crystal; case; theory; remark; d_min(Ru–Ru) [Å]; maximum bond distance r_max(Ru–Ru) [Å]; length of the shortest ruthenium–carbon bond to the adsorbate [Å]; maximum bond length r_max(Ru–C_ads) [Å]; Ru–Mo bond length to the adsorbate [Å]
bare Ru(0001) slab; "surface Ru atom (bonded to 9 Ru, and to 2 C and Mo of the adsorbate; 0.2 Å above the adsorbate-free surface's top heavy atom; one of 2 alike) beside intact adsorbed Mo(C6H6)2, areal coverage of 0.99 per square nanometer"; r²SCAN+rVV10; "partly dissociated, with a bond stretched by over 18%; at best metastable, as a reacted form is lower"; 2.65; 2.78; 2.14; 2.18; 2.94